Calculated properties

| Crystal | Symmetry | Functional | ΔE$_f$ [eV atom⁻¹] |
|---|---|---|---|
| SrSc$_2$TiO$_6$ | P4/mmm | MACE-MPA-0 (machine-learned potential) | -2.69 |